DFT results

V<sub>2</sub>HfMoO<sub>8</sub> [Cmmm, orthorhombic], Ti<sub>V</sub> defect, 1 out of 4
functional: DFT (PBE)
energy of substitution: -2.05 eV

T2-MgAl<sub>2</sub>C<sub>2</sub>, Sn<sub>Al</sub> defect, 1 out of 12
functional: DFT (PBEsol)
energy of substitution: 3.97 eV

MoSSe [P-6m2, hexagonal], Bi<sub>Mo</sub> defect (next to 6 S), 1 out of 8
functional: DFT-LDA
remark: doubtful: it includes the strain energy of another functional's geometry
energy of substitution: 5.66 eV

nickel monoxide [R-3m, rhombohedral], Fe<sub>Ni</sub> defect, 1 out of 14
functional: DFT (PBE)
remark: doubtful
energy of substitution: -0.42 eV